First-principles data

With Boltzmann equation in PET-MAD, on a structure that the potential relaxed and DFT didn't, with Mg's mass set to 50.9, we obtain for magnesium orthotitanate (No. 227) (temperature: 300, mass of: Mg, mass: 50.9) an average κ_L at room temperature (MLIP, BTE, one element's mass modified) of 21.61 W m⁻¹ K⁻¹, a lattice thermal conductivity along the most conductive direction at room temperature from the Boltzmann transport equation (machine-learned potential, atomic mass of one element changed) of 21.61 W m⁻¹ K⁻¹, a lattice thermal conductivity along the least conductive direction at room temperature (BTE, machine-learned potential, atomic mass of one element changed) of 21.61 W m⁻¹ K⁻¹, a lattice thermal conductivity anisotropy ratio κ_max/κ_min at room temperature (BTE, machine-learned potential, one element's mass changed) of 1.00, an average κ_L at room temperature without isotope scattering (MLIP, BTE, one element's mass altered) of 22.17 W m⁻¹ K⁻¹ and a mean frequency-normalised phonon broadening at room temperature from Boltzmann transport using an ML force field with one element's atomic mass artificially changed of 1.18 %.
Calculations on MgZrB2O6 (No. 148) with HSE06 (remark: with a line 98% as strong at 1258 cm⁻¹) yield a position of the strongest Raman peak (HSE06) of 482 cm^-1.
With r²SCAN+rVV10, we obtain for the (010) surface of KLi2As (Pmmn) a surface energy of 0.5 J/m2.
Calculations on barium zinc tungstate (No. 225) with r2SCAN yield a total magnetic moment per atom of 0.0 Bohr magnetons per atom.
Calculations on chalcopyrite cadmium silicon arsenide with r2SCAN yield a degree of cancellation of the positive thermal expansivity contribution by negative-γ phonon modes at room temperature (r2SCAN meta-GGA) of 10 % and a mean linear thermal expansion coefficient at room temperature within the full quasi-harmonic approximation (r2SCAN) of 6.1 ppm/K.
With r2SCAN, we obtain for Bi2Sc3Te (No. 139) a volume of 27 Å^3/atom.
With r2SCAN, we obtain for Lu2UO6 (P321) an E_form of -3.6 eV atom⁻¹.
Calculations on YAB (YAB) with r²SCAN+rVV10 yield a total magnetic moment per atom of 0.0 Bohr magnetons per atom.
With r²SCAN's bands fitted to HSE06's (with spin-orbit coupling), we obtain for LaAg3S3 (R-3) a HSE06 band gap of the underlying bands, including spin–orbit coupling of 2.23 eV.
With r²SCAN0, we obtain for AgSbSiO5 (C2/c) an E_form of -1.9 eV atom⁻¹.
Calculations on FeSi4P4 (No. 1) (temperature: 900, carriers: holes, doping: 19) with r2SCAN yield a hole mobility μ_h at 900 K along the second-highest-mobility axis (AMSET) of 6 cm²/Vs, a relative contribution of polar optical phonons to hole scattering in the pure crystal at 900 K of 86 %, a 1/τ_POP (holes, pure crystal, 900 K) of 90.7 per ps, a hole drift mobility μ computed using AMSET at a carrier density of 10¹⁹ cm⁻³ and 900 K of 5 cm²/Vs, a hole conductivity σ_p from AMSET (10¹⁹ holes/cm³, 900 K) of 8 S/cm and a doping-optimised p-type AMSET power factor along the most favourable axis at 900 K of 40.1 μW/(cm K²).
With BSE on r²SCAN, we obtain for NbCuO3 (No. 12) an O K-edge XLD of 1.51 Mb and a redshift of the first oxygen K-edge peak from the conduction band onset by the Bethe-Salpeter equation of 0.5 eV.
With r²SCAN with independent particles and HSE06's gap, at long wavelengths, we obtain for LiCuIn2Te4 (I-4) an independent-particle birefringence Δn in the long-wavelength limit of 0.050 and a static refractive index in the independent-particle approximation of 2.82.
Calculations on Mg5Te4S (No. 119) with HSE06 yield a calculated smallest direct gap of 3.06 eV and a calculated SOC-corrected band gap of 2.78 eV.
Calculations on RbAs (No. 19) with phonons at Γ and the response to a field (r²SCAN) yield an AMSET input static dielectric constant ε_0 of 10.3 and a polar phonon effective energy ħω_eff of 11 meV.
Calculations on CdMg3S4 (No. 215) with Boltzmann equation in r²SCAN yield an off-diagonal fraction κ_OD/κ_L at room temperature (BTE, r2SCAN) of 1.82 %, a r2SCAN Boltzmann-transport lattice thermal conductivity anisotropy (highest/lowest direction) at room temperature of 1.00, a κ_lat along the lowest-conductivity axis (T = 300 K, BTE, r²SCAN) of 12.83 W m⁻¹ K⁻¹, a mean ratio of phonon line width to phonon frequency at room temperature (DFT-BTE, r2SCAN) of 0.93 %, a κ_l,avg (300 K, phonon BTE, r2SCAN) of 12.83 W m⁻¹ K⁻¹ and a mean phonon thermal conductivity κ_ph at room temperature and 20 nm grain size calculated with the r2SCAN functional of 3.66 W m⁻¹ K⁻¹.
With r2SCAN, we obtain for OsSc2Li (No. 225) a crystal density of 6.91 g/cm^3, a decomposition energy (negative if stable) of 5 meV/atom, a cohesive energy of 4.74 eV atom⁻¹ and a DOS at E_F of 0.72 per eV per atom.
With r2SCAN, we obtain for the (11-20) surface of Au4In3Pb3 (P3m1) a surface energy of 0.6 J/m2.
Calculations on Ca2W3O8 (Cm) with Boltzmann equation in r²SCAN+U yield a wave-like tunneling fraction of the lattice thermal conductivity at room temperature from the Boltzmann transport equation with r2SCAN+U of 1.89 %, a κ_L,max/κ_L,min at room temperature from the r²SCAN+U phonon BTE of 1.86, a smallest principal value of the lattice thermal conductivity tensor at room temperature from the Boltzmann transport equation with r²SCAN+U of 7.25 W m⁻¹ K⁻¹, an average frequency-normalised phonon broadening at room temperature from r2SCAN+U Boltzmann transport calculations of 1.11 % and a r2SCAN+U BTE lattice thermal conductivity κ_lat at room temperature, averaged over x, y and z of 10.63 W m⁻¹ K⁻¹.
Calculations on SmIO5 (C2/c) with r²SCAN+rVV10 yield a volume of 14 Å^3/atom.
Calculations on BaAs2O6 (No. 162) with full matrix elements in PBEsol, on HSE06's bands yield an electron mobility μ_e (full matrix elements) of 52 cm²/Vs.
With r2SCAN, we obtain for warwickite MgGaO4B an ε(0) of 10.
With r2SCAN, we obtain for BiNiO3 (P21/c) an E_form of -1.1 eV atom⁻¹.
With r²SCAN, with HSE06's ε∞, we obtain for VFeSbO6 (No. 102) a highest zone-centre phonon wavenumber with the longitudinal-optical (LO) correction of 812 cm^-1 and a largest principal refractive index of 2.41.